Calculated properties

Task: estimate the r2SCAN ΔSCF on r2SCAN+rVV10 geometries result for a C atom (in C2H5; bonded to 3 H and C; one of 2 alike) of the adsorbed product of the step ZnEt* → Zn* + Et* (earlier: ZnEt2 dissociates at its bond to Et) on clean (111) surface of aluminum (coverage 0.91 × 10¹⁴ cm⁻²) (remark: its lab check passed, but had no case like this; the product may have lower forms).
Answer: C 1s binding energy (referenced to the Fermi level, calibrated to one measured line) 284.49 eV

Q: What does PBEsol ΔSCF on r2SCAN+rVV10 geometries give for a C atom (in a molecule with no bond to the surface; bonded to N and 3 C; one of 2 alike) of intact adsorbed SiH2(NHtBu)2 on β-Si3N4(0001) with 6.0 NH2 and 6.0 NH per nm² (coverage 0.67 per nm²) (remark: its lab check passed, but had no case like this)?
A: The C 1s core-level binding energy (CLBE, from the surface's pre-adsorption vacuum level, aligned to one measured peak) is 290.39 eV.

Task: estimate the r2SCAN ΔSCF on r2SCAN+rVV10 geometries result for a C atom (bonded to O and 2 C) of intact adsorbed hexafluoroacetylacetone (enol) on hydroxylated (-111) surface of monoclinic HfO2 (2.3 terminal OH/nm², 2.3 bridging OH/nm², 2.3 H2O/nm²) (coverage 0.76 × 10¹⁴ cm⁻²) (remark: its lab check passed, but had no case like this; at best metastable, as a reacted form is lower; a bond of the surface opens).
Answer: C 1s core-level binding energy (CLBE, from the surface's pre-adsorption vacuum level, aligned to one measured peak) 291.92 eV

Task: estimate the r2SCAN ΔSCF on r2SCAN+rVV10 geometries result for a C atom (bonded to H and 2 C; one of 4 alike) of intact adsorbed MgCp2 on hydroxylated monoclinic ZrO2 (-111) facet with 4.5 μ-OH groups per nm² (coverage 0.75 × 10¹⁴ cm⁻²) (remark: its lab check passed, but had no case like this; partly dissociated, with a bond stretched by over 18%; a bond of the surface opens).
Answer: C 1s core-level binding energy (CLBE, from the surface's pre-adsorption vacuum level, aligned to one measured peak) 287.86 eV